Calculated properties

Crystal  Symmetry  System  Functional  Remark  Result
copper dialuminide (CuAl2)  I4/mcm  (111) face, outer planes as cut: Al/Al2/Al/Cu2 at depths of 0.0/0.6/1.2/1.4 Å, axes: 6.0 × 6.0 × 4.9 Å  r²SCAN+rVV10//rev-vdW-DF2  not checked against measurements  work function 4.27 eV
gold (Au)  Fm-3m  cleavage along the (111) plane, cut across the 2.38 Å interlayer gap  r2SCAN  -  unrelaxed separation energy at an opening displacement of 1.4 Å 1.324 J m-2; unrelaxed separation energy at an opening displacement of 1.9 Å 1.539 J m-2; unrelaxed separation energy at an opening displacement of 2.6 Å 1.683 J m-2; unrelaxed separation energy at an opening displacement of 3.6 Å 1.744 J m-2; rigid separation energy in the large-separation limit 1.760 J m-2